First-principles data

With r2SCAN+rVV10, we obtain for half-Heusler ZrNiSn a magnetic moment per atom of 0.00 μB per atom.
With DFT-r2SCAN, we obtain for Cu2InAlSe2S2 (P1) a magnetic moment per atom of 0.00 μB per atom.
Calculations on hafnium chromium germanide (HfCrGe) (P-62m) with DFT-r2SCAN yield a magnetic moment per atom of 0.68 μB per atom.
Calculations on thallium aluminum nitride (TlAl31N32) (P-43m) with DFT-r2SCAN yield a magnetic moment per atom of 0.00 μB per atom.